Simulation summary

Compound & Symmetry & Case & Theory & Remark & Result \\
\hline
Cl-terminated Si(001)-(2×1) & - & reaction P(SiH3)3(g) + Cl* → P(SiH3)2* + SiH3Cl(g) (exchange with a surface group; the two bonds swap partners) at a surface Ge atom next to Si, lateral cell area of 2.36 nm² & HSE06-D3(BJ)//r2SCAN+rVV10 & not checked against measurements; includes a rearrangement after desorption & overall kinetic barrier for reaction and desorption (largest cumulative climb between any state and a later one) 0.80 eV \\
bixbyite In2O3 & Ia-3 & interstitial B, in the growth that favours it most, with chemical potentials relative to the elements of -2.19 eV for B & r2SCAN with HSE06 band edges & a lower state may be missing; an unsure finite-size correction; not checked against measurements & defect formation energy at the valence band maximum (q = +3) -6.06 eV; defect formation energy at mid-gap -2.15 eV \\
WC & P-6m2 & Mn migration by the vacancy mechanism, on W's site, paired with a vacancy of W & RPBE on r2SCAN geometries & - & m_Mn, lowest-energy state 1.04 μB \\
m-HfO$_2$ & - & Ba$_{\mathrm{Hf}}$ defect, net magnetization 1 μB (q = -1), 0 μB (q = -2) & hybrid DFT (HSE06) & one charge is never the lowest (negative U); the host also self-traps holes; such energies were too low in their lab check & vertical emission energy for radiative hole capture at charge state -2 0.35 eV; vertical optical ionization energy, hole to the valence band, initial charge state -1 3.16 eV \\